First-principles data

Formula, Symmetry, Case, Theory, Remark, Result
gas-phase dissociative electron attachment e⁻ + Mo(vinyl)F5 → MoF5⁻ + C2H3, -, -, ωB97M-V//ωB97X-D3(BJ), not checked against measurements, 0 K thermochemical threshold energy -2.07 eV
silicon at the Σ17 (410)[001] symmetric tilt boundary in face-centered cubic copper, -, one solute per 0.79 nm² of boundary area, r²SCAN, not checked against measurements, "solute segregation energy at the fracture surface, lowest-energy site of both surfaces, relative to a substitutional site in bulk Cu (negative means attraction to the surface) -0.46 eV"
neutral Ar atom interacting with a neutral Tc atom in vacuum, -, "lowest state found, E(AB) − E(A) − E(B)", scalar-relativistic PBE0, not checked against measurements, interaction energy at a separation of 2 Å 2.594 eV; interaction energy at a separation of 2.2 Å 1.281 eV; interaction energy at a separation of 2.4 Å 0.650 eV; interaction energy at a separation of 2.6 Å 0.344 eV; interaction energy at a separation of 2.8 Å 0.189 eV; interaction energy at a separation of 3 Å 0.105 eV
amorphous-phase InGaZnO4, -, "Zn atom (bonded to 4 O; 3.51 Å from the defect) at an O vacancy (charge 0; the missing O was bonded to 1 In and 2 Ga; nearest metals Ga at 1.9 Å, In at 2.2 Å, Ga at 3.0 Å, In at 3.0 Å and Zn at 3.5 Å)", LAK on r2SCAN geometries, such values missed their lab check; a learned potential made the glass; includes a lasting rearrangement of the glass, ⁶⁷Zn quadrupolar coupling constant C_Q 17.9 MHz
planar-constrained hexagonal h-AlN with 50% of the cations replaced by Y, -, "stress-free, Al24Y24N48 SQS supercell, one configuration", r2SCAN+rVV10, not checked against measurements, relative energy with respect to the wurtzite phase 145.1 meV per formula unit
conversion of the ring species cyclo[CH2CH2CH2CH2CH2CH]* to cyclo[CH2CH2CH2CH2CHCH]* with release of H* onto Mo(111), -, -, r2SCAN+rVV10//rev-vdW-DF2, the same calculation in rev-vdW-DF2 missed its lab check, transition-state energy relative to the adsorbed reactant 0.45 eV
clean Ru(0001), -, "reaction MoCl5 → MoCl4* + Cl* at a full inhibitor layer of pyridine (bound by pyridine → pyridine*; 2.5 per nm²), less one molecule per cell,, 1.57 nm² supercell, gas pressure 10 Pa", transition-state theory on r2SCAN+rVV10, "not checked against measurements; the product can fall back, so it assumes a further step that takes 1 s; with estimated vibrations", "log10(r_net / s⁻¹) per site at 250 °C, competing reactions neglected 3.5; log10(r_net / s⁻¹) per site at 400 °C, competing reactions neglected 2.9; log10(r_net / s⁻¹) per site at 550 °C, competing reactions neglected 2.5"
niobium, "Im-3m, no. 229", "vacancy-mediated migration of Mo, substitutional on the Nb site, paired with V_Nb", RPBE on r2SCAN geometries, not checked against measurements, "barrier to long-range 3D migration 1.16 eV; highest saddle-point energy for solute jumps, relative to the most stable solute–vacancy pair 1.16 eV; solute–vacancy binding energy (positive = attractive) 0.09 eV"
P21/c monoclinic phase of HfO2 with Nd dopants at 6.25% of cation sites and charge-neutralizing O vacancies at 1.56% of sites, -, "stress-free, Hf30Nd2O63 SQS supercell, one configuration", r²SCAN, not checked against measurements; 4f levels left out, calculated band-gap energy (counting any defect levels) 4.02 eV
first-order saddle point along the gas-phase silylation pathway from MoO2F2 + Si2H6 to MoO2(SiH3)F + SiH3F, -, on the singlet potential energy surface, ωB97X-D3(BJ), -, imaginary frequency magnitude 183 1/cm; length of the additional Mo-Si bond between the two reactants 2.73 angstrom; Mo-Si Mayer bond order (extra bond between the reactants) 0.39; Hirshfeld fragment charge (first reactant) -0.12 e
aqueous-phase substitution reaction [Cu(H2O)4]⁺ + C3H3NS → [Cu(C3H3NS)(H2O)3]⁺ + H2O, -, "ligand, in any protonation state: thiazole", PBE0-D3(BJ)/SMD//B3LYP-D4 with no outer waters, the same calculation in ωB97M-V/SMD missed its lab check; the method's mean absolute error on like measurements is 8.8 log units, decadic logarithm of the complexation constant at 25 °C 3.8
tungsten, "Pm-3n, no. 223", Cu dissolved, RPBE on r2SCAN geometries, the same calculation in r2SCAN missed its lab check, "equilibrium interstitial diffusion activation energy Q, measured from its lowest-energy site 5.14 eV"